Computed values

compound; symmetry; system; theory; remark; result
GaAlSb2; P-4m2; Ru on Al's site, an ordered alloy; hybrid DFT (HSE06); -; maximum stable charge state, q_max 1 e
atomic H adsorbed on Mo(110) precovered with 5.3 I per nm²; -; 1.12 nm² cell; r²SCAN+rVV10//rev-vdW-DF2; the same calculation in rev-vdW-DF2 missed its lab check on clean surfaces; "formation energy E_f with respect to gaseous H2 -0.71 eV; E_ads − E_ads(clean surface), positive if weaker 0.10 eV"
tetragonal SrTiO3; I4/mcm; Ru on Ti's site, charge +1, spin 3/2, about C1 symmetry, nucleus: O with 1 Ru at 1.91 Å, 1 Ti at 2.07 Å and 2 Sr at 2.66 to 2.74 Å, 1.91 Å from the atom with the most spin; r²SCAN on HSE06 geometries; "some of the distortion may be the host's own; in a test radical the isotropic part was over 25% off the all-electron value"; "isotropic ¹⁷O hyperfine constant A_iso -7.00 MHz; uniaxial hyperfine constant b of the oxygen-17 nucleus (A∥ = a + 2b) 4.94 MHz"
hafnium diboride (HfB2); P6/mmm, no. 191; cobalt hopping between interstitial positions; RPBE on r²SCAN geometries; not checked against measurements; "migration energy in the (001) plane 1.91 eV; barrier to long-range 3D migration 2.22 eV; ΔE (true interstitial − most stable form, on a host atom's site) 1.47 eV; activation energy for migration as a true interstitial, with no stop on a host atom's site 0.45 eV"
bare anatase TiO2(101); -; "C atom (bonded to 3 H and N; one of 4 alike) of intact adsorbed SiMe2(NMe2)2, coverage 0.86 per nm²"; PBEsol ΔSCF on r²SCAN+rVV10 geometries; its lab check passed, but had no case like this; C 1s BE (vs. E_vac of the adsorbate-free surface, one-point calibration to experiment) 290.77 eV
aluminum nitride (AlN); -; substitutional phosphorus on the aluminum site, spin-polarized, total moment 1 μB at charge state -1 and 0 μB at charge state -2; hybrid DFT (HSE06); one charge is never the lowest (negative U); "configuration coordinate displacement ΔQ for the -1/-2 transition 1.53 amu^½ Å; max. atomic displacement, -1/-2 0.22 Å"
zinc telluride (ZnTe); -; substitutional iron on the zinc site, spin-polarized, total moment 4 μB at charge state 0 and 3 μB at charge state -1; HISS; such barriers missed their lab check, and real ones can be far lower; "classical barrier for electron capture at charge state 0 (configuration-coordinate diagram) 0.36 eV; activation barrier for capture of an electron at charge 0, Marcus model 0.35 eV"
initially bare rutile GeO2(110), after replacing 1.9 O per nm² by S; -; reaction O(surface) + H2S(g) → S(surface) + H2O(g), 1.07 nm² cell; rev-vdW-DF2//r²SCAN+rVV10; "not checked against measurements; sensitive to the slab's thickness"; "mean energy change of the reaction on going from zero to this coverage 0.01 eV; mean reaction energy between 0.9 nm⁻² and this coverage 0.06 eV"